Simulation summary

Crystal & System & Theory & Remark & Binding energy of the W 4f7/2 photoemission line (zero at the Fermi level, calibrated using one measured line) [eV] & Tungsten 4f7/2 core-electron binding energy shift (ΔCEBE) from the same level in the substrate [eV] \\
\hline
bare W(110) slab & surface W atom (bonded to H and 10 W; level with the adsorbate-free surface's top heavy atom; one of 2 alike) beside the adsorbed product of the step aniline → NHPh* + H* (aniline dissociates at a bond to H), coverage 0.88 × 10¹⁴ cm⁻² & PBEsol ΔSCF on r2SCAN+rVV10 geometries & its lab check passed, but had no case like this; the product may have lower forms & 31.20 & -0.19 \\